r²SCAN run on Sc2ReSi2 (No. 127) finished: mean formation energy of a set of vacancies = 2.89 eV
HSE run on Pb3SnTe4 (No. 25) finished: calculated min. direct gap = 0.70 eV